According to DFT (PBEsol), mercury replacing indium in orthorhombic Gd3InO6 (Cmc2_1) (1 out of 4) has a total magnetic moment per cell of 83 μB and a largest on-site spin moment of 6.850 μB. According to DFT (r2SCAN), selenium replacing copper in stannite Cu2CdSiTe4 (I-42m) (1 out of 8) has a total magnetic moment per cell of 1 μB and a largest on-site spin moment of 0.270 μB. According to vdW-DF-cx, indium replacing hafnium in cubic La2Hf3O9 (I23) (1 out of 6) has a total magnetic moment per cell of 1 μB and a largest on-site spin moment of 0.416 μB. At the PBEsol+D3 level, phosphorus replacing carbon (next to 3 H) in monoclinic H6NC2OCl (P2_1/m) (1 out of 8) shows a total magnetic moment per cell of 1 μB and a largest on-site spin moment of 0.142 μB. According to DFT (PBEsol), a neutral Ge vacancy in a sheet of CuGeO3 (30-atom cell) (remark: not the ground state) has a total magnetic moment per cell of 0.000 μB and a largest on-site spin moment of 0.062 μB. According to rVV10, a neutral tellurium-site vacancy (site 1 of 4) in monoclinic RbSc5Te8 (C2/m) (28-atom supercell) (remark: doubtful: the moment doesn't fit the electron count, so bands are partly filled on this k-mesh) has a total magnetic moment per cell of 1.216 μB and a largest on-site spin moment of 0.162 μB. According to AM05, manganese replacing iron (4-fold site) in tetragonal UFe2P2 (P4/nmm) (x_Mn = 25%) has a total magnetic moment per cell of 0.000 μB and a largest on-site spin moment of 0.000 μB. According to r²SCAN+rVV10, a neutral phosphorus-site vacancy (site 1 of 3) in rhombohedral ordered InP0.375As0.5Sb0.125 (R3m) (48-atom supercell) (remark: doubtful) has a total magnetic moment per cell of 0.000 μB and a largest on-site spin moment of 0.000 μB. According to DFT (r2SCAN), germanium replacing aluminum (site 2 of 2) in tetragonal HgAl2S4 (I-4) (1 out of 16) has a total magnetic moment per cell of 1 μB and a largest on-site spin moment of 0.190 μB. At the WC level, indium replacing germanium in hexagonal Fe3Sn2Ge (P6/mmm) (1 out of 6) (remark: not the ground state; doubtful) shows a total magnetic moment per cell of 33.03 μB. At the DFT (r2SCAN) level, a neutral boron-site vacancy (site 2 of 2) in triclinic BaBS3 (P1) (30-atom supercell) shows a total magnetic moment per cell of 1 μB and a largest on-site spin moment of 0.695 μB. At the EV93 level, vanadium replacing magnesium in wurtzite MgTe (1 out of 18) shows a total magnetic moment per cell of 3.005 μB and a largest on-site spin moment of 2.595 μB. At the DFT (r2SCAN) level, Cl substituting for O (2-fold site) in CaP2O4H4 (C2/c) (1 in 16) shows a total magnetic moment per cell of 1 μB and a largest on-site spin moment of 0.177 μB. According to DFT (PBEsol), Fe substituting for Sn in SnGeSi2O8 (P2) (1 in 4) has a total magnetic moment per cell of 4 μB and a largest on-site spin moment of 2.981 μB. At the optB86b-vdW+U level, cobalt replacing germanium in ZnGeO3 ilmenite (1 out of 8) shows a total magnetic moment per cell of 5.001 μB and a largest on-site spin moment of 3.251 μB. At the DFT (PBEsol) level, gallium replacing zinc in trigonal ordered Cd0.75Zn0.25S0.75Te0.25 (P3m1) (1 out of 4) (remark: doubtful: the moment doesn't fit the electron count, so bands are partly filled on this k-mesh) shows a total magnetic moment per cell of 0.667 μB and a largest on-site spin moment of 0.147 μB. According to DFT (r2SCAN), a neutral native magnesium interstitial in monoclinic Mg3Cd3S4Te2 (Cm) (36-atom supercell) has a total magnetic moment per cell of 0.000 μB and a largest on-site spin moment of 0.000 μB. At the hybrid DFT (HSE06) level, a neutral Al vacancy (next to 1 As and 3 P) in GaAl3P2As2 (P3m1) (32-atom cell) (remark: doubtful) shows a total magnetic moment per cell of 0.500 μB and a largest on-site spin moment of 0.051 μB. According to optB88-vdW, a neutral tin-site vacancy in rhombohedral RaB2SnO6 (R-3) (40-atom supercell) has a total magnetic moment per cell of 4 μB and a largest on-site spin moment of 0.392 μB. At the r²SCAN+D3(BJ) level, Ta substituting for V (site 2 of 3) in V5S8 (C2/m) (1 in 10) (remark: doubtful: the cells may be in different spin or electronic states, so their differences needn't come from the stated change) shows a total magnetic moment per cell of 17.99 μB. According to HISS, a neutral oxygen-site vacancy (3-fold site) in trigonal BaMnS2O8 (P321) (36-atom supercell) has a total magnetic moment per cell of 15 μB and a largest on-site spin moment of 4.451 μB. At the GAM level, O substituting for N (next to 1 Ge and 3 Si) in SnGe2Si3N8 (R-3m) (1 in 16) shows a total magnetic moment per cell of 0.952 μB and a largest on-site spin moment of 0.329 μB. At the DFT (r2SCAN) level, phosphorus replacing oxygen (3-fold site) in orthorhombic AgGaO2 (Pna2_1) (1 out of 16) shows a total magnetic moment per cell of 1 μB and a largest on-site spin moment of 0.239 μB. At the DFT (LDA) level, a neutral native iodine interstitial in triclinic Y6RuI10 (P-1) (34-atom supercell) (remark: doubtful) shows a total magnetic moment per cell of 0.027 μB and a largest on-site spin moment of 0.004 μB. According to r²SCAN+rVV10, neutral interstitial hydrogen in monoclinic LiLa2SbO6 (P2_1/c) (40-atom supercell) has a total magnetic moment per cell of 1 μB and a largest on-site spin moment of 0.166 μB. At the r²SCAN+D3(BJ)-ATM level, Sn substituting for Ga in a sheet of GaSF (1 in 12) shows a total magnetic moment per cell of 1 μB and a largest on-site spin moment of 0.174 μB. According to N12, Re substituting for Zn in LiNbO3-type ZnTiO3 (R3c) (1 in 8) has a total magnetic moment per cell of 1 μB and a largest on-site spin moment of 0.763 μB. At the hybrid DFT (HSE06) level, titanium replacing tin in monoclinic Cu2SnTe3 (Cm) (1 out of 5) shows a total magnetic moment per cell of 0.008 μB and a largest on-site spin moment of 0.092 μB. At the mTASK level, P substituting for Zn in ZnAl2O4 spinel (Fd-3m) (1 in 8) shows a total magnetic moment per cell of 0.995 μB and a largest on-site spin moment of 0.411 μB. At the DFT (r2SCAN) level, rhodium replacing titanium in tetragonal SrTiO3 (1 out of 8) (remark: doubtful) shows a total magnetic moment per cell of 1.001 μB. At the optB88-vdW level, arsenic replacing oxygen (site 2 of 2) in orthorhombic NaHgPO4 (Cmcm) (1 out of 16) shows a total magnetic moment per cell of 1 μB and a largest on-site spin moment of 0.391 μB. According to HISS, Ti substituting for V in CaVO2 (C2/m) (1 in 8) (remark: doubtful) has a total magnetic moment per cell of 1 μB.